Simulation summary

BaAl4O7 (space group Pnma)
functional: r2SCAN
hole effective mass along [001]: 6.9 m0
hole effective mass along the b axis: 7.3 m0
hole mass along the a-axis: 20 m0

CaAu2SiTe4 (space group I222)
functional: r2SCAN+rVV10
hole effective mass along the b axis: 0.46 m0
hole effective mass along [001]: 0.49 m0
hole mass along the a-axis: 2.7 m0